Computed values

1. atomic oxygen on a -3% strained Re(0001) surface: HSE06 (free layers: 2, layers: 4) differential adsorption energy of oxygen on going from 1/2 to 1 monolayer -2.96 eV
2. O/Pt/Pt/Pd(111) at +4% strain: the mean of r²SCAN and BEEF-vdW differential adsorption energy of oxygen on going from 1/2 to 1 monolayer -0.01 eV, energy change on swapping the surface and subsurface layers under oxygen 0.00 eV/atom